Simulation summary

1. Cu at the (112̄2)[11̄00] symmetric tilt boundary in hexagonal close-packed Ru, solute in place of Ru, solute density per area 1.06 nm⁻²: r2SCAN shortest Cu-Ru contact 2.52 Å, net Bader charge of the Cu solute atom 0.05 e, normal expansion relative to the clean grain boundary -0.01 Å